crystal; symmetry; system; theory; remark; result
monoclinic ordered Ga0.8Al0.2As0.2P0.2Sb0.6; Cm, no. 8; -3% uniaxial strain along [001]; PET-MAD-S 1.6+D3(BJ) (machine-learned potential); -; "elastic strain energy 8.383 meV atom⁻¹; uniaxial stress (+ tensile, − compressive) -3.521 GPa"
trigonal InPO4; P3_121, no. 152; +3% shear strain between [1-100] and [11-20]; DFT (PBEsol); -; "elastic strain energy 0.289 meV atom⁻¹; shear stress τ 0.222 GPa"
monoclinic TaGaBa4O8; C2/m, no. 12; +3.6% uniaxial strain along [100]; DFT (PBE); -; "elastic strain energy 6.629 meV atom⁻¹; uniaxial stress (+ tensile, − compressive) 3.538 GPa"
trigonal ordered InTe0.25Se0.25S0.5; P3m1, no. 156; +2% biaxial strain in the (0001) plane; PBE+D3(BJ); -; "elastic strain energy 4.914 meV atom⁻¹; ⟨σ_∥⟩ (tension positive) 1.249 GPa"
SnGePCl; -; nanosheet, +2.25% biaxial strain in its plane; DFT (PBEsol); -; "elastic strain energy 4.147 meV atom⁻¹; average in-plane stress (tensile positive) 1.454 N/m"
orthorhombic ordered Mg0.25Cd0.25Zn0.5O; Pmm2, no. 25; -1% biaxial strain in the (100) plane; MACE-MPA-0 (machine-learned potential); -; "elastic strain energy 1.505 meV atom⁻¹; ⟨σ_∥⟩ (tension positive) -1.804 GPa"
kesterite SnZnCu2S4; -; +1.6% biaxial strain in the (001) plane, other dimensions held; PET-OMat-S (machine-learned potential); -; "elastic strain energy 4.591 meV atom⁻¹; ⟨σ_∥⟩ (tension positive) 2.172 GPa"
GeBi2Te4; -; nanosheet, +3% biaxial strain in its plane; DFT (PBE); -; "elastic strain energy 11.76 meV atom⁻¹; average in-plane stress (tensile positive) 2.603 N/m"
trigonal ordered Cd0.75Zn0.25Se0.5Te0.5; P3m1, no. 156; -4.5% uniaxial strain along [0001]; SevenNet-0 (machine-learned potential); -; "elastic strain energy 8.407 meV atom⁻¹; uniaxial stress (+ tensile, − compressive) -1.755 GPa"
monoclinic Co3Fe5; C2/m, no. 12; -1.2% biaxial strain in the (001) plane; DFT (PBEsol); doubtful; elastic strain energy 4.404 meV atom⁻¹
rhombohedral ordered CuIn0.5Al0.5O2; R-3m, no. 166; +1% uniaxial strain along [0001]; DFT (PBEsol); -; elastic strain energy 1.246 meV atom⁻¹
tetragonal ordered Cd0.2Zn0.8Se; I-4m2, no. 119; -1.2% biaxial strain in the (001) plane; PET-MAD-S 1.6 (machine-learned potential); -; "elastic strain energy 1.576 meV atom⁻¹; ⟨σ_∥⟩ (tension positive) -0.889 GPa"
cubic Li2O; Fm-3m, no. 225; -2% biaxial strain in the (111) plane; r2SCAN meta-GGA; -; "elastic strain energy 4.841 meV atom⁻¹; ⟨σ_∥⟩ (tension positive) -4.724 GPa"
rutile (TiO2); -; +1.5% biaxial strain in the (100) plane, other dimensions held; PET-OMat-S (machine-learned potential); -; "elastic strain energy 7.602 meV atom⁻¹; ⟨σ_∥⟩ (tension positive) 7.315 GPa"
trigonal AlGaInSb3; P3m1, no. 156; +0.75% uniaxial strain along [1-100]; DFT (PBE); -; "elastic strain energy 0.324 meV atom⁻¹; uniaxial stress (+ tensile, − compressive) 0.465 GPa"
trigonal TiWCN; P-3m1, no. 164; -0.75% biaxial strain in the (0001) plane; DFT (PBE); doubtful: it includes the strain energy of another functional's geometry; elastic strain energy 6.920 meV atom⁻¹
galena (PbS); Fm-3m, no. 225; +1.5% biaxial strain in the (001) plane, other dimensions held; DFT (PBE); -; "elastic strain energy 4.726 meV atom⁻¹; ⟨σ_∥⟩ (tension positive) 1.922 GPa"
monoclinic BiPb; C2/m, no. 12; -0.8% biaxial strain in the (001) plane; PET-OMAD-S (machine-learned potential); doubtful: it relaxed to a cell whose proportions differ from the given one's by over 8%; "elastic strain energy 0.714 meV atom⁻¹; ⟨σ_∥⟩ (tension positive) -0.436 GPa"
monoclinic ordered ZnGa0.5Al1.5O4; Cm, no. 8; +0.8% biaxial strain in the (100) plane; DFT (PBEsol); -; "elastic strain energy 1.387 meV atom⁻¹; ⟨σ_∥⟩ (tension positive) 3.040 GPa"
rhombohedral ordered Ga0.5Al0.5As0.5Sb0.5; R3m, no. 160; +1% biaxial strain in the (10-10) plane; DFT (PBE); -; "elastic strain energy 1.882 meV atom⁻¹; ⟨σ_∥⟩ (tension positive) 1.117 GPa"
rhombohedral AlGaScInO6; R3, no. 146; +0.75% uniaxial strain along [0001]; MACE-MPA-0 (machine-learned potential); -; "elastic strain energy 0.459 meV atom⁻¹; uniaxial stress (+ tensile, − compressive) 1.821 GPa"
monoclinic SnGeSi4O12; C2, no. 5; -2% biaxial strain in the (001) plane; PET-OMat-S (machine-learned potential); -; "elastic strain energy 3.380 meV atom⁻¹; ⟨σ_∥⟩ (tension positive) -1.924 GPa"
WO3; Pm-3m; -2% biaxial strain in the (110) plane; DFT (PBE); -; "elastic strain energy 16.43 meV atom⁻¹; ⟨σ_∥⟩ (tension positive) -9.341 GPa"
hexagonal AlBNP; P-6m2, no. 187; -1% biaxial strain in the (0001) plane; PET-OMat-S+D3(BJ) (machine-learned potential); -; "elastic strain energy 5.607 meV atom⁻¹; ⟨σ_∥⟩ (tension positive) -6.565 GPa"
rhombohedral Sb2Te3; R-3m, no. 166; -1% biaxial strain in the (0001) plane; PET-OMat-S+D3(BJ) (machine-learned potential); -; "elastic strain energy 0.896 meV atom⁻¹; ⟨σ_∥⟩ (tension positive) -0.486 GPa"
orthorhombic ordered ZrSi0.5Ge0.5O4; Pmmm, no. 47; -1.5% biaxial strain in the (010) plane; PET-MAD-S 1.6+D3(BJ) (machine-learned potential); -; "elastic strain energy 9.700 meV atom⁻¹; ⟨σ_∥⟩ (tension positive) -9.943 GPa"
rhombohedral ordered CdSe0.5Te0.5; R3m, no. 160; -1.2% biaxial strain in the (0001) plane; bond-order (force field); -; "elastic strain energy 1.694 meV atom⁻¹; ⟨σ_∥⟩ (tension positive) -0.833 GPa"
trigonal NiFeMn; P3m1, no. 156; +1.8% shear strain between [0001] and [1-100]; PET-OMAD-S (machine-learned potential); -; "elastic strain energy 1.218 meV atom⁻¹; shear stress τ 2.131 GPa"
Ag2S; Cmcm; -1.5% biaxial strain in the (001) plane; MACE-MPA-0 (machine-learned potential); doubtful: it relaxed to a cell whose proportions differ from the given one's by over 8%; "elastic strain energy 2.728 meV atom⁻¹; ⟨σ_∥⟩ (tension positive) -1.304 GPa"
ordered GeS0.5Se0.5; -; nanosheet, -1% biaxial strain in its plane; DFT (PBE); -; "elastic strain energy 1.337 meV atom⁻¹; average in-plane stress (tensile positive) -0.532 N/m"
clausthalite (PbSe); -; -1% biaxial strain in the (111) plane; MACE-MPA-0 (machine-learned potential); -; "elastic strain energy 1.139 meV atom⁻¹; ⟨σ_∥⟩ (tension positive) -0.605 GPa"
rhombohedral AlIn6P5As2; R3m, no. 160; +3% biaxial strain in the (0001) plane, other dimensions held; DFT (PBEsol); -; "elastic strain energy 20.22 meV atom⁻¹; ⟨σ_∥⟩ (tension positive) 4.123 GPa"